First-principles data

According to r2SCAN ΔSCF on HSE06 geometries, an O atom (bonded to 1 P at 1.63 Å and 1 Si at 1.65 Å with an angle of 153°; bonded to the added P; at the Si/SiO2 interface at the channel's lower face) at a Si dangling bond (backed by two Si and one O) with P in place of the Si (charge 0; 0.4 Å into the Si from the Si/SiO2 interface at the channel's lower face) in a stack of HfO2/SiO2 on Si(001) (remark: atoms' shifts narrowly missed their lab check; one small model of the interface) has a core-level O 1s binding-energy shift (relative to the mean line inside the amorphous SiO2 on the channel's upper face without the defect) of -1.00 eV.
At the HSE06 ΔSCF level, an O atom (bonded to 3 Si at 1.73 to 1.80 Å; 0.2 Å from the defect's centre; 2.0 Å into the amorphous Si4O5N2 from the interface) at an N vacancy (charge +1; 1.9 Å into the amorphous Si4O5N2 from the interface) in a stack of Si4O5N2 layer on the (001) surface of silicon (remark: atoms' shifts narrowly missed their lab check; one small model of the interface; atoms move off their sites) shows a core-level O 1s binding-energy shift (relative to the mean line inside the amorphous Si4O5N2 without the defect) of 1.60 eV.
According to HSE06 ΔSCF on r2SCAN geometries, the H_i-Hf_La associate in A-type La2O3 (charge 0, on the O site with 4 La at 2.37 to 2.45 Å, atom: O with 1 Hf at 2.18 Å and 4 La at 2.67 to 2.79 Å, 2.2 Å from the defect) (remark: such values missed their lab check) has a core-level O 1s binding-energy shift (relative to the same site in the perfect crystal) of 0.48 eV and a core-level O 1s binding-energy shift (relative to the mean over O's sites in the perfect crystal) of 0.21 eV.
At the PBEsol ΔSCF on HSE06 geometries level, an O atom (bonded to 3 Al at 1.78 to 1.80 Å; 2.3 Å from the defect's centre; 2.8 Å into the amorphous Al2O3 from the interface) at an O vacancy (charge +1; spin moment 1 μB; 2.6 Å into the amorphous Al2O3 from the interface) in a stack of a-Al2O3 on a-SiO2 (remark: atoms' shifts narrowly missed their lab check; one small model of the interface; the mean of any spin-split line; not converged with the cell's size) shows a core-level O 1s binding-energy shift (relative to the same atom without the defect) of 0.70 eV.
According to LAK ΔSCF on r2SCAN geometries, an O atom (bonded to 3 Al at 1.84 to 2.27 Å and 1 Pt at 2.12 Å; 2.5 Å into the amorphous Al2O3 from the electrode's outer plane) in a stack of amorphous Al2O3 between Pt(111) electrodes (remark: atoms' shifts narrowly missed their lab check; one small model of the interface; the shift's zero is unsure by a few tenths of an eV) has a core-level O 1s binding-energy shift (relative to the mean line 3 to 5.5 Å from the metal in the amorphous Al2O3) of -1.14 eV.
According to PBEsol ΔSCF on HSE06 geometries, an added O atom (bonded to 1 Zn at 1.96 Å, 1 Hf at 2.08 Å and 1 In at 2.12 Å; 0.7 Å into the amorphous HfO2 from the interface) at interstitial O (charge -2; 0.7 Å into the amorphous HfO2 from the interface) in a stack of a-HfO2 on a-In3GaZn2O8 (remark: atoms' shifts narrowly missed their lab check; one small model of the interface; includes a wider rearrangement of the stack) has a core-level O 1s binding-energy shift (relative to the mean line inside the amorphous HfO2 without the defect) of -1.32 eV, an initial-state part of the O 1s shift (relative to the mean line inside the amorphous HfO2 without the defect) of -1.08 eV and a final-state (screening) part of the O 1s shift (relative to the mean line inside the amorphous HfO2 without the defect) of -0.24 eV.
According to HSE06 ΔSCF on r2SCAN geometries, an O atom (neighbours In at 2.05 Å (which has 4 O), In at 2.09 Å (5 O), In at 2.10 Å (6 O); 2.91 Å from the defect) at an O vacancy (charge 0; the missing O was bonded to 4 In; nearest metals In at 1.9 Å, In at 2.1 Å, In at 2.3 Å, In at 2.8 Å and In at 3.9 Å) in amorphous In2O3 (remark: not checked against measurements; a learned potential made the glass; the structure isn't a minimum in HSE06; it may ionize in a larger cell) has a core-level O 1s binding-energy shift (relative to its element's mean in the defect-free film) of -0.24 eV.
According to PBEsol ΔSCF on r2SCAN+rVV10 geometries, an O atom (in O2; bonded to O, and to Pd of the surface) of reacted O3 (split into O2 (on Pd) and O (on Pd)) on bare Pd(111) (coverage 0.95 per nm²) (remark: not checked against measurements; other products may be lower) has a core-level O 1s binding-energy shift (relative to O bonded to O in gaseous O3, after adding the adsorbate-free surface's work function) of -5.52 eV.
According to LAK ΔSCF on r2SCAN geometries, an O atom (bonded to 1 Si at 1.64 Å and 1 Ta at 1.91 Å with an angle of 134°; 2.5 Å from the defect's centre; 2.0 Å into the amorphous SiO2 from the electrode's outer plane) at an O vacancy (3.9 Å into the amorphous SiO2 from the electrode's outer plane) in a stack of sandwich of non-crystalline SiO2 between TaN(001) slabs (oxygen content raised by 4.0 atoms per nm²) (remark: atoms' shifts narrowly missed their lab check; one small model of the interface; the shift's zero is unsure by a few tenths of an eV) has a core-level O 1s binding-energy shift (relative to the mean line 3 to 5.5 Å from the metal in the amorphous SiO2 without the defect) of -1.42 eV.
At the HSE06 ΔSCF on r2SCAN geometries level, an O atom (neighbours Ga at 1.82 Å (which has 4 O), Ga at 1.91 Å (5 O), Ga at 1.95 Å (5 O); 3.56 Å from the defect) at an O vacancy holding one H (charge -1; as H on metal; the missing O was bonded to 3 Ga; nearest metals Ga at 1.8 Å, Ga at 1.8 Å, Ga at 2.5 Å, Ga at 3.4 Å and Ga at 3.7 Å) in a-GaZnO (Ga:Zn = 5:1) (remark: not checked against measurements; a learned potential made the glass; metals trap two of the electrons; without the cell's charged background, about 0.2 eV higher per unit of positive charge) shows a core-level O 1s binding-energy shift (relative to its element's mean in the defect-free film) of -0.28 eV.
At the PBEsol ΔSCF on r2SCAN+rVV10 geometries level, an O atom (in C5H2F6O2; bonded to H and C; accepting an H bond from O, donating an H bond to O) of reacted hexafluoroacetylacetone (enol) (turned into C5H3F6O3 (with OH from the slab, on Ge)) on Ge(100)(2×1) with 0.5 ML OH and 0.5 ML H paired on each dimer, with OH confined to one side of the row (coverage 0.78 × 10¹⁴ cm⁻²) (remark: not checked against measurements; other products may be lower) shows a core-level O 1s binding-energy shift (relative to O bonded to H and C in gaseous Hhfac) of -2.13 eV.
At the LAK ΔSCF on r2SCAN geometries level, an O atom (neighbours Ga at 1.88 Å (which has 4 O), Ga at 1.94 Å (5 O), Ga at 1.96 Å (4 O); 3.22 Å from the defect) at an O vacancy holding one H (charge +1; as H on metal; the missing O was bonded to 1 In and 2 Ga; nearest metals Ga at 1.8 Å, Ga at 2.2 Å, In at 3.3 Å, In at 3.4 Å and Ga at 3.5 Å) in non-crystalline In–Ga–Zn oxide with [In]:[Ga]:[Zn] = 1:2:1 (remark: not checked against measurements; a learned potential made the glass; without the cell's charged background, about 0.2 eV higher per unit of positive charge) shows a core-level O 1s binding-energy shift (relative to its element's mean in the defect-free film) of 0.81 eV.
At the PBEsol ΔSCF on r2SCAN+rVV10 geometries level, an O atom (in CH3AlClO3; bonded to C and O; accepting an H bond from O) of the adsorbed product of the step O-AlMeCl* + O3 → O-AlCl(OOOMe)* (earlier: AlMe2Cl monomer binds at O-H and loses Me as CH4) on hydroxylated α-Al2O3(0001), with 15.3 bridging OH per nm² (coverage 0.73 per nm²) (remark: not checked against measurements; the product may have lower forms; less sure, as electrons probably drifted into a level that the hole pulls down) shows a core-level O 1s binding-energy shift (relative to O bonded to O in gaseous O3) of -4.30 eV.
At the r2SCAN ΔSCF level, an O atom (neighbours Ga at 1.89 Å (which has 4 O), In at 2.22 Å (6 O), Zn at 2.25 Å (5 O), In at 2.46 Å (6 O), In at 2.54 Å (4 O); 3.01 Å from the defect) at an O vacancy (charge 0; the missing O was bonded to 1 In, 1 Ga and 1 Zn; nearest metals In at 1.8 Å, Ga at 2.5 Å, Zn at 2.6 Å, Zn at 2.7 Å and In at 3.3 Å) in amorphous In-Ga-Zn oxide (In:Ga:Zn = 3:2:1) (remark: not checked against measurements; a learned potential made the glass; it may ionize in a larger cell) shows a core-level O 1s binding-energy shift (relative to its element's mean in the defect-free film) of -0.36 eV.
At the r2SCAN ΔSCF level, an O atom (neighbours Ga at 1.91 Å (which has 4 O), Zn at 1.96 Å (3 O), Zn at 2.07 Å (4 O), Zn at 2.14 Å (4 O); 3.06 Å from the defect) at an O vacancy with one H 2.2 Å away (charge -1; as H on metal; the missing O was bonded to 1 Ga and 3 Zn; the metals nearest to the vacant site are Ga at 1.5 Å, Zn at 1.7 Å, Zn at 1.8 Å, Zn at 2.0 Å and Ga at 3.3 Å) in a-GaZnO (Ga:Zn = 1:1) (remark: not checked against measurements; a learned potential made the glass; metals trap two of the electrons; without the cell's charged background, about 0.2 eV higher per unit of positive charge) shows a core-level O 1s binding-energy shift (relative to its element's mean in the defect-free film) of 0.35 eV.
According to r2SCAN ΔSCF, an O atom (neighbours In at 2.08 Å (which has 5 O), In at 2.18 Å (5 O), In at 2.25 Å (4 O), In at 2.37 Å (5 O); 2.96 Å from the defect) at an O vacancy holding one H (charge +1; as H on metal; the missing O was bonded to 2 In and 1 Ga; nearest metals In at 1.8 Å, In at 2.2 Å, Ga at 2.8 Å, In at 3.2 Å and In at 3.6 Å) in non-crystalline In–Ga–Zn oxide with [In]:[Ga]:[Zn] = 10:1:1 (remark: not checked against measurements; a learned potential made the glass; without the cell's charged background, about 0.2 eV higher per unit of positive charge) has a core-level O 1s binding-energy shift (relative to its element's mean in the defect-free film) of 0.18 eV.
At the HSE06 ΔSCF on r2SCAN geometries level, an O atom (neighbours Zn at 1.89 Å (which has 4 O), Zn at 1.94 Å (3 O), In at 2.08 Å (5 O); 2.73 Å from the defect) at an O vacancy with one H 3.0 Å away (charge -1; as H on metal; the missing O was bonded to 1 In and 3 Zn; the metals nearest to the vacant site are Zn at 1.4 Å, Zn at 1.5 Å, In at 2.1 Å, Zn at 2.5 Å and Zn at 3.2 Å) in a-InZnO (In:Zn = 1:3) (remark: not checked against measurements; a learned potential made the glass; it may ionize in a larger cell; metals trap two of the electrons, and in HSE06 such forms are almost never as stable as charge +1; without the cell's charged background, about 0.2 eV higher per unit of positive charge) shows a core-level O 1s binding-energy shift (relative to its element's mean in the defect-free film) of -0.93 eV.
According to r2SCAN ΔSCF, an O atom (bonded to 1 Si at 1.86 Å, 2 Hf at 2.19 to 2.43 Å and 2 Ti at 2.42 to 2.43 Å; bonded to the added Si; 1.3 Å outside the electrode's outer plane that the polarization points towards) at Si on Ti's site (in the electrode's outer plane that the polarization points towards) in a stack of orthorhombic Hf0.5Zr0.5O2 between TiN(111) electrodes with 5.6 more O per nm² (remark: atoms' shifts narrowly missed their lab check; one small model of the interface; the oxide has a head-to-head domain wall; the shift's zero is unsure by a few tenths of an eV) has a core-level O 1s binding-energy shift (relative to the mean line 3 to 5.5 Å from the metal in the orthorhombic Hf0.5Zr0.5O2 without the defect) of 0.45 eV.
According to r2SCAN ΔSCF, an O atom (bonded to 3 Hf at 1.98 to 2.17 Å; 3.7 Å from the defect's centre; 4.4 Å into the monoclinic HfO2(010) from the electrode's outer plane) at C on O's site (1.3 Å outside the electrode's outer plane) in a stack of m-HfO2(010) between Pt(111) electrodes (remark: atoms' shifts narrowly missed their lab check; one small model of the interface; atoms move off their sites; the shift's zero is unsure by a few tenths of an eV) has a core-level O 1s binding-energy shift (relative to the mean line 3 to 5.5 Å from the metal in the monoclinic HfO2(010) without the defect) of -0.03 eV.
At the PBEsol ΔSCF on HSE06 geometries level, an O atom (bonded to 2 Ga at 1.84 to 1.86 Å and 1 Zn at 2.06 Å; 2.6 Å from the defect's centre; 3.3 Å into the amorphous InGaZnO4 from the interface) at an O vacancy with 2 N in place of 2 O beside it (charge +5; spin moment 1 μB; 4.0 Å into the amorphous InGaZnO4 from the interface) in a stack of amorphous SiO2 on an amorphous InGaZnO4 substrate (structural model 2) (remark: atoms' shifts narrowly missed their lab check; one small model of the interface; the mean of any spin-split line; includes a wider rearrangement of the stack; an unsure alignment; atoms move off their sites; the defect has rebonded away from its first site) shows a core-level O 1s binding-energy shift (relative to the same atom without the defect) of 1.55 eV.
At the PBEsol ΔSCF on r2SCAN+rVV10 geometries level, an O atom (in C2H7O3Ti; bonded to C and Ti) of the adsorbed product of the step O-Ti(OMe)3* + H2O → O-Ti(OH)(OMe)2* + MeOH (earlier: Ti(OMe)4 monomer binds at O-H and loses OMe as MeOH) on hydroxylated anatase TiO2(001), with 4.7 terminal OH per nm² (coverage 0.78 per nm²) (remark: not checked against measurements; the real surface's full reconstruction is left out; the product may have lower forms) shows a core-level O 1s binding-energy shift (relative to O bonded to C and Ti in gaseous Ti(OMe)4) of -0.11 eV.
At the PBEsol ΔSCF on r2SCAN+rVV10 geometries level, an O atom (bonded to C and Si) of intact adsorbed Si(OEt)4 on pristine monoclinic ZrO2(-111) (coverage 0.75 × 10¹⁴ cm⁻²) (remark: not checked against measurements) shows a core-level O 1s binding-energy shift (relative to O bonded to C and Si in gaseous Si(OEt)4) of -0.40 eV.
According to r2SCAN ΔSCF, an O atom (neighbours Zn at 1.95 Å (which has 4 O), Zn at 2.02 Å (5 O), Zn at 2.06 Å (5 O), In at 2.29 Å (4 O); 2.26 Å from the defect) at an O vacancy with one H 4.0 Å away (charge -1; as H on metal; the missing O was bonded to 4 Zn; the metals nearest to the vacant site are In at 1.9 Å, Zn at 2.0 Å, Zn at 2.0 Å, Zn at 2.0 Å and In at 3.2 Å) in a-InZnO (In:Zn = 1:5) (remark: not checked against measurements; a learned potential made the glass; it may ionize in a larger cell; metals trap two of the electrons, and in HSE06 such forms are almost never as stable as charge +1; without the cell's charged background, about 0.2 eV higher per unit of positive charge) has a core-level O 1s binding-energy shift (relative to its element's mean in the defect-free film) of -0.77 eV.
At the r2SCAN ΔSCF level, the Vac_O-Mg_Sc associate in cubic Sc2O3 (charge -1, on the Sc site with 6 O at 2.12 Å, atom: O with 3 Sc at 2.05 to 2.13 Å and 1 Mg at 2.13 Å, 2.1 Å from the defect) (remark: such values missed their lab check) shows a core-level O 1s binding-energy shift (relative to the perfect crystal) of -0.53 eV, an initial-state part of the O 1s shift (relative to the perfect crystal) of -0.53 eV and a final-state (screening) part of the O 1s shift (relative to the perfect crystal) of 0.00 eV.
At the HSE06 ΔSCF level, an O atom (bonded to 3 Al at 1.76 to 1.86 Å; 3.3 Å from the defect's centre; 1.7 Å into the amorphous Al2O3 from the interface) at a Ga dangling bond (backed by three As) with added F (charge 0; 0.6 Å into the In0.5Ga0.5As from the interface) in a stack of Al2O3 on (110)-oriented In0.5Ga0.5As (remark: atoms' shifts narrowly missed their lab check; one small model of the interface; the alloy is an ordered stand-in) shows a core-level O 1s binding-energy shift (relative to the same atom without the defect) of -0.39 eV.
According to HSE06 ΔSCF, an O atom (bonded to 2 Hf at 1.89 to 2.01 Å with an angle of 116°; 2.7 Å from the defect's centre; 0.3 Å into the monoclinic HfO2 from the interface) at interstitial H (charge -1; 0.4 Å into the monoclinic HfO2 from the interface) in a stack of amorphous SiO2 with a monoclinic HfO2(001) overlayer (remark: atoms' shifts narrowly missed their lab check; one small model of the interface) has a core-level O 1s binding-energy shift (relative to the mean line inside the monoclinic HfO2 without the defect) of -1.27 eV.
At the HSE06 ΔSCF level, an O atom (bonded to 2 Si at 1.65 to 1.69 Å with an angle of 144°; 1.1 Å from the defect's centre; 0.4 Å into the 4H-SiC from the interface at the Si face (0001) of 4H-SiC) at a C vacancy (charge 0; 1.3 Å into the 4H-SiC from the interface at the Si face (0001) of 4H-SiC) in a stack of SiO2 on polar 4H-SiC surfaces (remark: atoms' shifts narrowly missed their lab check; one small model of the interface; atoms move off their sites) shows a core-level O 1s binding-energy shift (relative to the same atom without the defect) of -0.09 eV.
At the HSE06 ΔSCF on r2SCAN geometries level, an O atom (neighbours In at 2.15 Å (which has 5 O), In at 2.17 Å (5 O), In at 2.27 Å (6 O), In at 2.38 Å (6 O); 2.65 Å from the defect) at an O vacancy (charge +2; the missing O was bonded to 4 In; nearest metals In at 2.2 Å, In at 2.4 Å, In at 2.5 Å, In at 2.8 Å and Zn at 3.3 Å) in non-crystalline In–Ga–Zn oxide with [In]:[Ga]:[Zn] = 3:1:1 (remark: not checked against measurements; a learned potential made the glass; includes a lasting rearrangement of the glass; without the cell's charged background, about 0.2 eV higher per unit of positive charge) shows a core-level O 1s binding-energy shift (relative to its element's mean in the defect-free film) of 0.36 eV.
According to r2SCAN ΔSCF on HSE06 geometries, an O atom (bonded to 1 Al at 1.77 Å, 1 Ga at 1.88 Å and 1 Zn at 1.99 Å; bonded to the added Al; 1.5 Å into the amorphous InGa3Zn2O8 from the interface) at Al on Ga's site (charge 0; 2.1 Å into the amorphous InGa3Zn2O8 from the interface) in a stack of a-Al2O3 on a-InGa3Zn2O8 (remark: atoms' shifts narrowly missed their lab check; one small model of the interface) has a core-level O 1s binding-energy shift (relative to the mean line inside the amorphous InGa3Zn2O8 without the defect) of -0.35 eV.
At the r2SCAN ΔSCF on HSE06 geometries level, an O atom (bonded to 1 H at 0.98 Å and 2 Ga at 1.86 to 1.90 Å; bonded to the added H; 4.2 Å into the amorphous InGaZnO4 from the interface) at a Ga vacancy with added 2 H (charge +2; spin moment 1 μB; 2.3 Å into the amorphous InGaZnO4 from the interface) in a stack of amorphous HfO2 on amorphous InGaZnO4 (remark: atoms' shifts narrowly missed their lab check; one small model of the interface; the mean of any spin-split line; includes a wider rearrangement of the stack; atoms move off their sites) shows a core-level O 1s binding-energy shift (relative to the mean line inside the amorphous InGaZnO4 without the defect) of 2.06 eV.
According to HSE06 ΔSCF on r2SCAN geometries, an O atom (of a hydroxyl; neighbours Zn at 1.94 Å (which has 5 O), Zn at 1.97 Å (5 O); H at 0.966 Å; 0.97 Å from the defect) at interstitial H (charge -1; as a hydroxyl; nearest metals Zn at 2.3 Å, Zn at 2.4 Å, Ga at 2.7 Å, Zn at 2.9 Å and Ga at 3.0 Å) in amorphous In-Ga-Zn oxide (In:Ga:Zn = 2:1:3) (remark: a learned potential made the glass; it may ionize in a larger cell; metals trap two of the electrons, and in HSE06 such forms are almost never as stable as charge +1; without the cell's charged background, about 0.2 eV higher per unit of positive charge) has a core-level O 1s binding-energy shift (relative to its element's mean in the defect-free film) of 0.56 eV.
According to LAK ΔSCF on r2SCAN geometries, an O atom (neighbours Ga at 1.81 Å (which has 4 O), Ga at 1.87 Å (4 O), Zn at 1.92 Å (4 O); 2.65 Å from the defect) at an O vacancy (charge 0; the missing O was bonded to 1 In, 2 Ga and 1 Zn; nearest metals In at 1.6 Å, Ga at 1.7 Å, Ga at 2.3 Å, Zn at 2.8 Å and Ga at 3.4 Å) in non-crystalline In–Ga–Zn oxide with [In]:[Ga]:[Zn] = 2:3:1 (remark: not checked against measurements; a learned potential made the glass) has a core-level O 1s binding-energy shift (relative to its element's mean in the defect-free film) of 0.63 eV.